Simulation summary

Crystal & Symmetry & Functional & Enthalpy of formation [eV atom⁻¹] & observed \\
\hline
tetragonal Hf$_{4}$N$_{5}$ & I4/m & DFT-r2SCAN & -1.9 & - \\
KNaH2 & Fd-3m & rev-vdW-DF2 & -0.2 & - \\
cubic Nb$_{2}$ReRh & Fm$\bar{3}$m & DFT-r2SCAN & -0.3 & - \\
pyrite FeS$_{2}$ & Pa$\bar{3}$ & DFT-r2SCAN & -0.5 & formation enthalpy -178.2 kJ/mol (pyrite, 298 K) \\